At the hybrid DFT (HSE06) level, PtNi3Pd8 (space group P1) (remark: doubtful: it includes the strain energy of another functional's geometry) shows a Pd2Ni–Pd2Pt mixing energy (C2/m endmembers as reference) of -32.50 meV per atom. According to DFT-PBEsol, Pt3NiPd8 (space group P1) (remark: doubtful: the cell and its end members may not have kept one structure) has a Pd2Ni–Pd2Pt mixing energy (C2/m endmembers as reference) of 38.04 meV per atom.